DFT results

When an In atom (neighbours O at 2.05, 2.09, 2.11, 2.15 and 2.49 Å; nearest metal Ga at 3.04 Å; 3.69 Å from the defect) at an O vacancy holding one H (charge 0; as H on metal; the missing O was bonded to 2 In and 1 Zn; nearest metals Zn at 1.9 Å, In at 2.2 Å, In at 2.2 Å, In at 3.2 Å and Zn at 3.2 Å) in amorphous InGaZnO4 of low density (5.53 g/cm³) is calculated with HSE06 on r2SCAN geometries (remark: a learned potential made the glass; it may ionize in a larger cell; this form is never the stable one in HSE06), the s-channel spin population in the atom's projector augmented-wave sphere is 0.002 electrons, the p-electron spin moment of the atom within its PAW sphere is 0.001 electrons and the on-site d spin population (PAW sphere) is 0.000 electrons.